Simulation summary

* bare Co(0001), H2O adsorbed on a full inhibitor layer of aniline (bound by aniline → C6H6N* + ½ H2; 2.0 per nm²), 1.47 nm² cell: optB88-vdW//r2SCAN+rVV10 (remark: r2SCAN+rVV10 missed its lab check on layers' densities and losses; includes a rearrangement of the surface) adsorption energy of the intact molecule, negative when bound -0.49 eV